Computed values

We ran HSE06 on r²SCAN geometries on a Ga atom (neighbours O at 1.82, 1.83, 1.89 and 1.93 Å; nearest metal Ga at 3.08 Å; 2.25 Å from the defect) at interstitial H (charge 0; as H on metal; nearest metals Ga at 1.8 Å, Ga at 2.2 Å, Ga at 2.6 Å, Ga at 2.8 Å and Ga at 3.4 Å) in amorphous Ga2O3 (remark: a learned potential made the glass; this method's Ga and In couplings were 30 to 70% too small in two measured radicals; the isotropic part lacks core polarization; this form is never the stable one in HSE06) and found that its isotropic component of the ⁶⁹Ga hyperfine coupling tensor is -96.0 MHz, its ⁶⁹Ga principal hyperfine coupling (smallest in magnitude) is -91.0 MHz, its intermediate-magnitude principal component of the gallium-69 hyperfine interaction is -95.0 MHz and its principal ⁶⁹Ga hyperfine coupling constant of largest magnitude is -101 MHz.
When the surface reaction AlH(CH3)Cl* → AlH(CH3)* + Cl* on the Al-terminated γ-TiAl(110) surface is calculated with optB88-vdW//rev-vdW-DF2 (remark: the same calculation in rev-vdW-DF2 missed its lab check), the activation barrier relative to the adsorbed reactant is 0.23 eV and the ETS − E(gas-phase reactant) is -1.53 eV.
We ran HSE06 ΔSCF on r²SCAN+rVV10 geometries on a surface O atom (bonded to H and 2 Zn; donating an H bond to O; 0.1 Å above the adsorbate-free surface's top heavy atom) beside the adsorbed product of the step O-H* + Hf(NMe2)4 → O-Hf(NMe2)3* + HNMe2 on ZnO(0001) (wurtzite, hydroxylated, 5.6 bridging OH/nm²) (adsorbed at an areal density of 0.92/nm²) (remark: its lab check passed, but had no case like this; the slab has an unscreened polarization field; the slab's own field lowers the top's lines by roughly 0.2 eV against the substrate's; the product may have lower forms) and found that its O 1s core-level binding energy (CLBE, from the surface's pre-adsorption vacuum level, aligned to one measured peak) is 533.60 eV and its O 1s binding energy shift relative to the substrate peak is 0.49 eV.
When the reaction butanal → C4H7O* + H* (as an enolate) on hydroxylated m-ZrO2(-111) with 4.5 × 10¹⁴ bridging OH/cm² (A = 1.33 nm², P = 10 Pa) is calculated with transition-state theory on rev-vdW-DF2//r²SCAN+rVV10 (remark: this method missed its lab check on sticking probabilities; a by-product's leaving isn't counted; includes a rearrangement of the surface; the product can fall back, so it assumes a further step that takes 1 s; with estimated vibrations), the lg(r_net / s⁻¹) per site, competing pathways excluded, T = 150 °C is -7.0, the lg(r_net / s⁻¹) per site, competing pathways excluded, T = 250 °C is -8.5, the lg(r_net / s⁻¹) per site, competing pathways excluded, T = 350 °C is -9.5 and the lg(r_net / s⁻¹) per site, competing pathways excluded, T = 450 °C is -10.2.
When a single substitutional Si impurity in the surface plane of Ir(100) is calculated with BEEF-vdW on rescaled rev-vdW-DF2 geometries (remark: the same calculation in rev-vdW-DF2 missed its lab check on pure metals; the real surface reconstructs, unlike this one), the formation energy of substitutional Si on the Ir site (referenced to the elemental solids) is -1.12 eV and the segregation energy E_seg with respect to the same type of site at a depth of 3.8 Å (negative if this site is favoured) is -0.92 eV.
When Mg3Co2Ga7 (space group C2/c) (r2SCAN structure, axes a < c < b) is calculated with r²SCAN + Boltzmann transport with a constant relaxation time (remark: this method missed its lab check on Hall coefficients for a constant mean free path; so anisotropic that a polycrystal's value can lie far from the mean), the orientationally averaged weak-field ordinary Hall coefficient at 295 K is 2.41 ×10⁻¹⁰ m³/C.
When a free-standing (100) film of 8 cation layers cut from cubic (Fm-3m) HfO2 (bare, held to its symmetry) is calculated with one-shot HSE06 on r²SCAN+rVV10 orbitals and geometries (remark: not checked against measurements; keeps its phase only while its symmetry is held; the k-mesh can miss a band edge), the average ionization potential of the two surfaces is 7.62 eV, the Eea averaged over the two sides is 3.92 eV and the calculated band-gap energy (counting any surface states) is 3.71 eV.
We ran transition-state theory on rev-vdW-DF2//r²SCAN+rVV10 on the reaction Mo(MeCp)(CO)2(NO) → Mo(CO)2(NO)* + MeCp* (opening one of the surface's Si-Si bonds; Mo(MeCp)(CO)2(NO) = dicarbonyl(methylcyclopentadienyl)(nitrosyl)molybdenum) on Si(100)-2×1:H, with a single H on every dimer atom (A = 1.18 nm², P = 10 Pa) (remark: this method missed its lab check on sticking probabilities; a lower path may exist; the product can fall back, so it assumes a further step that takes 1 s; with estimated vibrations) and found that its lg(r_net / s⁻¹) per site, competing pathways excluded, T = 150 °C is -35.4, its lg(r_net / s⁻¹) per site, competing pathways excluded, T = 250 °C is -31.3, its lg(r_net / s⁻¹) per site, competing pathways excluded, T = 350 °C is -28.5 and its lg(r_net / s⁻¹) per site, competing pathways excluded, T = 450 °C is -26.5.
We ran HSE06 at r²SCAN's lattice on the point defect N_O in hafnium silicate (space group I4_1/amd) (defect charge 0, Cs point symmetry) and found that its nitrogen–silicon bond distance in the defect center is 1.710 Å.
We ran ωB97M-V//ωB97X-D3(BJ) on bond scission in a free IrF3(NH2) molecule to form IrF3 and NH2 (remark: not checked against measurements) and found that its bond dissociation energy D_0 is 3.04 eV.
When the reaction imidazole → N2C3H3* + H* (by N-H scission, opening one of the surface's Si-N bonds) on amorphous Si3N4 surface with 4.3 NH2 nm⁻² and 4.3 NH nm⁻² (1.16 nm² periodic slab model) is calculated with ωB97M-V//r²SCAN+rVV10 (remark: r2SCAN+rVV10 missed its lab check on barriers; its edge-sharing tetrahedra may be unusually reactive; one patch of a glass that a learned potential made; the slab has a lower form), the Ea from the adsorbed state is 1.18 eV and the transition-state energy referenced to the reactants at infinite separation is 0.22 eV.
We ran r2SCAN on an O atom (bonded to 3 Zn; to 1 In and 3 Zn without the defect; 2.39 Å from the defect) at interstitial H (charge -1; as a hydroxyl; nearest metals In at 2.4 Å, Zn at 2.5 Å, In at 2.6 Å, Zn at 2.6 Å and Ga at 3.5 Å) in amorphous In-Ga-Zn oxide (In:Ga:Zn = 1:1:4) (remark: such values missed their lab check; a learned potential made the glass; it may ionize in a larger cell; metals trap two of the electrons, and in HSE06 such forms are almost never as stable as charge +1; the sign means little, as η is near 1) and found that its ¹⁷O QCC (C_Q) is 2.29 MHz and its EFG tensor asymmetry is 0.93.
When the reaction Mo(EtCp)* → Mo* + (EtCp)* on Mo(110) is calculated with rev-vdW-DF2 (remark: this method missed its lab check), the activation barrier relative to the adsorbed reactant is 0.25 eV.
When an O atom (bonded to 1 In and 2 Ga; 2.66 Å from the defect) at interstitial H (charge -1; as H on metal; nearest metals Ga at 1.6 Å, In at 2.0 Å, Ga at 2.9 Å, Ga at 3.1 Å and Ga at 3.1 Å) in low-density amorphous structure of InGaZnO4 at 5.24 grams per cubic centimetre is calculated with LAK on r²SCAN geometries (remark: such values missed their lab check; a learned potential made the glass; usually not the lowest form at this charge), the ¹⁷O QCC (C_Q) is 4.89 MHz.
We ran r²SCAN on HSE06 geometries on As on Si's site next to interstitial O in 4H-SiC (space group P63mc) (4H polytype, charge 0, spin 1/2, on the quasi-cubic site of Si, about C1 symmetry, nucleus: C with 4 Si at 1.89 Å, 3.51 Å from the atom with the most spin) (remark: this charge is never the stable one; probably depends on the cell's size) and found that its spin-up minus spin-down electron count in the atom's Voronoi cell is 0.006 electrons.
When a free-standing (011) slab of polar orthorhombic (Pca21) Hf0.5Zr0.5O2 with 6 cation layers (polarization along the c axis, alternating Hf/Zr layers, bare surfaces) is calculated with r²SCAN+rVV10 (remark: not checked against measurements; it may have no barrier to the lower form; only metastable), the cation interlayer distance d_1,2, counted from the positive polar face is 1.580 Å, the cation interlayer distance d_2,3, counted from the positive polar face is 1.856 Å, the cation interlayer distance d_3,4, counted from the positive polar face is 1.723 Å, the cation interlayer distance d_4,5, counted from the positive polar face is 1.967 Å and the cation interlayer distance d_5,6, counted from the positive polar face is 1.511 Å.
When an added Al atom (bonded to 1 O at 1.76 Å and 3 N at 1.83 to 2.00 Å; 0.3 Å outside the electrode's outer plane) at Al on Ta's site (0.3 Å outside the electrode's outer plane) in a stack of TaN(001)/a-Al2O3/TaN(001) (+4.8 O/nm²) is calculated with LAK ΔSCF on r²SCAN geometries (remark: atoms' shifts narrowly missed their lab check; one small model of the interface; the stack has a lower, rebuilt form; the oxide's binding energies are probably too high), the Al 2p XPS peak position in binding energy (EF = 0, calibrated to one measured peak) is 74.46 eV.
When the etch step (*O)2SiF2 + H2O(g) + H2O(g) → (*O)SiF2(OH) + *OH + H2O(g) (H2O breaking the Si-O back bond, with a second H2O as the proton's relay) on hydroxylated α-quartz SiO2(0001) (9.7 geminal silanols/nm²) (lateral cell size: 1.44 nm²) is calculated with HSE06-D3(BJ)//r²SCAN+rVV10 (remark: not checked against measurements), the coadsorption energy E_coads of both reactant molecules (negative = bound) is -1.17 eV, the ΔE_rxn with reactants and products at infinite separation is 0.09 eV, the energy of the separated products relative to the separated reactants for the best site found is -0.33 eV and the energy of reaction from infinitely separated reactants to surface-bound products prior to desorption is -0.50 eV.
When B-substituted Al0.67Sc0.33N in the rocksalt structure (B cation-site fraction 12.5%) (stress-free, Al26Sc16B6N48 SQS supercell, one configuration) is calculated with r²SCAN+rVV10 (remark: not checked against measurements), the lattice parameter a is 4.229 Å.
When gaseous AlMe2(NMe2) (name: (dimethylamido)dimethylaluminium) is calculated with PBE0-D3(BJ)//ωB97X-D3(BJ) (remark: not checked against measurements; the ion is at best metastable), the adiabatic electron affinity (AEA) is -0.13 eV and the VDE (anion) is 0.51 eV.
We ran r²SCAN + transition-state theory with r²SCAN vibrations on the vacancy left by removing one Rh atom from the Rh/Si-terminated (101) surface of MnP-type RhSi (topmost atoms moved to the most favorable positions found, as-cut periodicity retained) (remark: this method missed its lab check on pure metals' adatoms; a lower path may exist) and found that its log10 of the defect diffusivity along [010] in cm²/s at 300 °C is -17.9, its decimal logarithm of the thickness-weighted surface mass diffusivity δD in cm³/s at 100 °C, [010] direction, in the stoichiometric crystal is -50.4, its decimal logarithm of the thickness-weighted surface mass diffusivity δD in cm³/s at 300 °C, [010] direction, in the stoichiometric crystal is -36.2 and its decimal logarithm of the thickness-weighted surface mass diffusivity δD in cm³/s at 400 °C, [010] direction, in the stoichiometric crystal is -32.3.
We ran ωB97M-V//ωB97X-D3(BJ) on the gas-phase dissociative electron attachment e⁻ + Ga(C5Me5)Me2 → GaMe2 + C5Me5⁻ (remark: not checked against measurements) and found that its thermodynamic threshold (T = 0 K) is 1.41 eV.
We ran rev-vdW-DF2 on surface-bound Mo(HCl)NCl4 on (001)-oriented, Mo/N-terminated beta-phase Mo2N and found that its sum of net atomic Bader charges over the adsorbate is -2.32 e, its work function change upon adsorption at one adsorbate per 1.08 nm² is -0.19 eV and its largest harmonic frequency of the adsorbed species is 2764 cm⁻¹.
We ran r²SCAN+rVV10 on aniline adsorbed on NiAl (110), bare (0.92 nm² periodic slab model) and found that its difference in cell dipole moment, after minus before adsorption (positive if its positive end points outward) is 0.57 e Å, its ΔΦ is -1.12 eV, its ΔZPE for adsorption is 0.06 eV and its ΔS_ads (harmonic, 250 °C, 1 bar) is -178 J/(mol K).
When TiO2 in the rutile structure with Al on 2 of the Ti sites and 1 O site left vacant in 8 formula units (lowest-energy config. found, (110) film, ε_biaxial = +1%, SG Cm, ideal rutile axes a ≤ b) is calculated with PBEsol (remark: the same calculation in PBEsol on the r2SCAN+rVV10 structure missed its lab check), the electronic dielectric constant along a is 5.57, the relative permittivity at optical frequencies for E ∥ b is 5.57 and the high-frequency relative permittivity parallel to the c axis is 6.50.
When the gas-phase reaction SiMe3(CH2tBu) → SiMe3 + CH2tBu is calculated with a collision-limit estimate on PBE0-D3(BJ) (remark: not checked against measurements), the upper-limit estimate of log10(k∞ / s⁻¹) at T = 200 °C is -18.3, the upper-limit estimate of log10(k∞ / s⁻¹) at T = 300 °C is -11.6 and the upper-limit estimate of log10(k∞ / s⁻¹) at T = 400 °C is -6.8.
When the point defect Ir_Sn in rutile tin dioxide is calculated with r²SCAN with HSE06 band edges (remark: spin-orbit coupling matters here, and is left out; less sure for a partly filled d or f shell; the host's gap may be too narrow), the (+2/+1) CTL above the VBM is 0.68 eV, the (+2/+1) CTL below the CBM is 2.18 eV, the (+1/0) CTL above the VBM is 1.99 eV and the (+1/0) CTL below the CBM is 0.86 eV.
We ran r2SCAN on the point defect B_i in germanium-I and found that its Bader charge of the B atom in charge state 0 is -0.49 e and its Bader charge of the B atom in charge state -1 is -0.51 e.
When the gas-phase reaction HfCl4 + Si(CH3)(OSiH3)3 → Hf(CH3)Cl3 + SiCl(OSiH3)3 (second reactant: a molecular model of a methyl; surface modeled: a low-k organosilicate) is calculated with PBE0-D3(BJ)//ωB97X-D3(BJ) (remark: not checked against measurements), the ΔHr(T = 298 K) is 95.0 kJ/mol.
When the Rh–Rh pair (neutral atoms, isolated) (collision: head-on, energy: CM frame, electronic state: lowest found) is calculated with scalar-relativistic LDA (remark: not checked against measurements), the distance of closest approach r0 at E = 1000 eV is 0.691 Å and the distance of closest approach r0 at E = 3000 eV is 0.4936 Å.
When *Ta(CH3)2 → *Ta(CH2)(CH3) + *H on TaSi2(10-12) (Si-terminated) is calculated with RPBE//rev-vdW-DF2 (remark: the barrier may be too low, as DFT didn't follow the whole path), the activation barrier relative to the adsorbed reactant is 0.81 eV.
We ran harmonic transition-state theory on rev-vdW-DF2 on the reaction Hacac* → acac* + H* on Al/Rh-terminated RhAl(110) (Hacac: acetylacetone (enol), acac: acetylacetonate) (remark: this method missed its lab check on barriers) and found that its log10 of the forward rate constant in s⁻¹ at 200 °C is 10.9, its log10 of the forward rate constant in s⁻¹ at 300 °C is 11.4, its log10 of the forward rate constant in s⁻¹ at 400 °C is 11.7, its log10 of the reverse rate constant in s⁻¹ at 300 °C, per site at unit coverages is 4.3 and its log10 of the reaction probability per gas-surface collision at 300 °C is 0.0.